According to LDA, a neutral missing N atom (VN) (next to 3 Sc and 1 Sn) in monoclinic Sc<sub>2</sub>ZnSnN<sub>4</sub> (Pm, no. 6) (32-site supercell, all Δμ = 0 relative to the elemental phases) (remark: doubtful: it includes the strain energy of another functional's geometry) has a formation enthalpy of 3.6 eV.